PBEsol on HSE06 geometries run on 4H-SiC in P6_3mc, substitutional scandium on the silicon site next to substitutional vanadium on the silicon site, 4H polytype, charge +1, spin 1/2, on the quasi-cubic site of Si and the quasi-cubic site of Si, about C1 symmetry, nucleus: C with 4 Si at 1.90 to 1.95 Å and 1 Sc at 2.94 Å, 3.17 Å from the atom with the most spin finished: isotropic ¹³C hyperfine coupling a = 3.17 MHz, axial ¹³C hyperfine coupling b (A∥ = a + 2b) = 3.45 MHz, net spin on the atom (in its Voronoi cell) = 0.031 electrons
r²SCAN on HSE06 geometries run on cubic diamond (C), substitutional nickel impurity, charge +1, spin 1/2, about C2v symmetry, nucleus: C with 3 C at 1.47 to 1.52 Å and 1 Ni at 1.75 Å, 1.75 Å from the atom with the most spin, mean of 2 alike (remark: in a test radical the isotropic part was over 25% off the all-electron value) finished: isotropic ¹³C hyperfine coupling a = 48.0 MHz, axial ¹³C hyperfine coupling b (A∥ = a + 2b) = 29.0 MHz